First-principles data

compound, symmetry, theory, result
Y3NiB7, Cmcm, r2SCAN, CIELAB lightness L* 71; a* -1; CIELAB b* 3; CIELAB chroma 3
Ir2 Ti1, "Cmmm, orthorhombic", r2SCAN, "unscreened plasma frequency 5.13 eV; rms band velocity at the Fermi level 5.14 ×10⁵ m/s; bulk resistivity × electron mean free path 10.2 ×10⁻¹⁶ Ω m²; ωp,min 3.86 eV; maximum plasma energy ħω_p 5.71 eV; ρλ product along the best axis 8.35 ×10⁻¹⁶ Ω m²"
Cl5 Cs2 F1 V1, "I4mm, tetragonal", r²SCAN+U+rVV10, volume per atom 28.2 A^3/atom
Pt1 Sr2 Zn1, "P21/m, monoclinic", r2SCAN, electronic density of states N(EF) with SO coupling 0.56 per eV per atom
Au2 Pt1 Y5, "Pbam, orthorhombic", r2SCAN, E_form -0.84 eV per atom
K2CoCr4O14·2H2O, "P-1, triclinic", HSE06, calculated minimum direct energy gap 2.98 eV
Ca8 Rh2 Sr1, "C2/m, monoclinic", r2SCAN, imaginary part of the dielectric constant due to interband transitions at 0.5 eV 73; imaginary part of the dielectric constant due to interband transitions at 0.75 eV 42; imaginary part of the dielectric constant due to interband transitions at 1 eV 27; imaginary part of the dielectric constant due to interband transitions at 1.25 eV 16; imaginary part of the dielectric constant due to interband transitions at 1.5 eV 10; imaginary part of the dielectric constant due to interband transitions at 2 eV 6.8
NaTl2RuCl6, Fm-3m, HSE06, calculated Eg 1.66 eV
Cu1 Mg2 Pd4 Sb1, "R-3m, rhombohedral", r2SCAN, volume-normalized absorption cross section of a small nanosphere in water (400–700 nm) 25 μm²/μm³; volume-normalized absorption cross section of a small nanosphere in water (700–1350 nm) 6.1 μm²/μm³
Al16 Pt7 Ti6, "Fm-3m, cubic", r2SCAN, bulk modulus B0 153 GPa
Sb5 Sm3 Ti1, "P63/mcm, hexagonal", r²SCAN+rVV10, Sm 5d partial density of states at the Fermi level per eV per Sm atom 0.26; Ti 3d partial density of states at the Fermi level per eV per Ti atom 0.61; Sb 5s partial density of states at the Fermi level per eV per Sb atom 0.011; Sb 5p partial density of states at the Fermi level per eV per Sb atom 0.31
Na4FeAl3O8, P1, r²SCAN+U, volume per atom 12.6 A^3/atom
Ag6 Al1 Ga2, "P-1, triclinic", r2SCAN, calculated Eg 0.00 eV
Sc8 Se1 Si3 Te4, "R-3m, rhombohedral", r2SCAN, imaginary part of the dielectric constant due to interband transitions at 0.5 eV 2.4; imaginary part of the dielectric constant due to interband transitions at 0.75 eV 3.5; imaginary part of the dielectric constant due to interband transitions at 1 eV 8.1; imaginary part of the dielectric constant due to interband transitions at 1.25 eV 12; imaginary part of the dielectric constant due to interband transitions at 1.5 eV 14; imaginary part of the dielectric constant due to interband transitions at 2 eV 13
Ag2 Cu1 F7 Fe1, "C2/c, monoclinic", r²SCAN+U, me* along b 9.8 m0; effective mass mn* for electrons 4° away from the a axis 10 m0; electron effective mass in a direction tilted 4 degrees from the perpendicular to the ab plane 46 m0
Co1 Mn1 O7 P2, "P1, triclinic", r²SCAN+U shifted to the HSE06 gap, long-wavelength refractive index 1.70; ion-clamped dielectric constant 2.89; n(589 nm) 1.72; birefringence Δn at long wavelengths 0.025; birefringence (λ = 589 nm) 0.027; Abbe's number 66